{"compound": "Cs2 H5 K1 O1 Zr1", "space_group": "I4mm", "method": "DFT-r2SCAN", "theoretical smallest direct gap [eV]": 2.879}
{"compound": "iridium dioxide", "space_group": "P4_2/mnm", "system": "+2% [100] uniaxial strain, lateral dimensions fixed", "method": "DFT-PBEsol", "lowest optical phonon at the zone centre (negative if imaginary) [cm⁻¹]": 179.3}